Computed values

| crystal | space group | system | method | remark | formation energy [eV] |
|---|---|---|---|---|---|
| Sc2Se2Te | - | neutral Te vacancy in a sheet, 35-atom cell, from the pure elements | SevenNet-0+D3(BJ) (machine-learned potential) | - | 1.64 |
| NbV3O8 | No. 65 | neutral vacancy on the O sublattice (v(O)) (site 3 of 3), 24-atom simulation cell, with respect to the elemental phases | r2SCAN+rVV10 | doubtful: it includes the strain energy of another functional's geometry | 4.00 |